crystal; space group; case; functional; lattice constant a [Å]; lattice constant b [Å]; lattice constant c [Å]; density [g/cm³]; mean distance to the nearest neighbour [Å]; shortest distance from S to its first shell of neighbours [Å]
ZnMg5S6; C2/m; uniaxial [100] strain of +2%; r2SCAN meta-GGA; 19.38; 3.648; 6.323; 2.999; 2.568; 2.548